crystal, space group, case, functional, result
Zr3TiO8 (010), Cmmm, 10.2 Å film, LDA, electron affinity (EA) 5.46 eV
Sc4PAsBi2, P2/m, "neutral Bi vacancy defect (VBi) (site 2 of 2), 32-atom cell", LDA, DOS within ~0.4 eV of E_F 0.424 states/eV per atom